Simulation summary

the rhombohedral KPrTe2 (0001)/cubic gallium arsenide (111)B interface, lattice match 2 was studied in r2SCAN+rVV10, where its work of separation equals 0.641 J/m², its shortest distance across equals 2.69 Å and its interface dipole equals -3.23 eV.
the hexagonal Pt2Ge (10-10)/tetragonal CuMnAs (100) interface was studied in r2SCAN+rVV10, where its work of separation equals 2.71 J/m², its shortest distance across equals 2.43 Å and its contact potential equals 0.790 eV.
tetragonal copper indium sulfide (110) covered by orthorhombic praseodymium scandate (100) was studied in r2SCAN+rVV10 with HSE06 band edges (remark: 4f levels left out), where its valence offset (film less substrate) equals -2.16 eV and its conduction offset (film less substrate) equals 2.72 eV.
Within r2SCAN+rVV10, the cubic lead selenide (110)/cubic zinc gallate (110) interface, lattice match 2 is found to have a work of separation of 0.772 J/m², a shortest distance across of 2.35 Å and an interface dipole of -0.338 eV.
F-43m InAs(110) on P63/mmc BaAgP(10-12) was studied in r2SCAN+rVV10, where its work of separation equals 1.11 J/m², its shortest distance across equals 2.56 Å and its interface dipole equals 1.53 eV.
Within r2SCAN+rVV10 with HSE06 band edges, In(101) on ZrO2(001) (tetragonal zirconia structure) is found to have an electron barrier of 0.965 eV.
Within r2SCAN+rVV10, the cubic Ta3Al2C (100)/cubic YbHg (100) interface is found to have a work of separation of 2.67 J/m², a shortest distance across of 2.43 Å and a contact potential of 0.851 eV.
Within r2SCAN+rVV10, the orthorhombic silver thiophosphate (010)/zircon-type calcium chromate (100) interface is found to have a work of separation of 0.568 J/m², a shortest distance across of 2.37 Å and an interface dipole of 0.0952 eV.
Within r2SCAN, Mg4TiN4 [Cmcm] is found to have a bulk modulus of 138 GPa.
Within r2SCAN, amorphous Sc0.6Al0.4O1.5 on GaN (remark: a learned potential made the glass) is found to have an insulator density of 3.34 g/cm³ and an insulator's optical permittivity of 3.52.
P-62m TaN(10-10) on P41212 TeO2(110) was studied in r2SCAN+rVV10 (remark: this method failed a lab check: work of separation), where its work of separation equals 3.20 J/m².
Within r2SCAN+rVV10, the body-centered cubic niobium (110)/trigonal silicon nitride (10-10) interface (remark: this method failed a lab check: work of separation) is found to have a work of separation of 4.01 J/m².